Calculated properties

Within DFT-HSE06, an O vacancy near the interface of amorphous SiO2 on β-Ga2O3(-201) (1.5 Å into the amorphous SiO2 from interface 1, total charge +1, reaction: among the atoms of Si-H-Si, a step that breaks Ga-O, O-Si and Si-H and forms Ga-O, Ga-O and O-H) (remark: one path at one site in one model; may include a change elsewhere in the stack; not checked against measurements) is found to have a reaction energy (final less initial state) of 1.43 eV.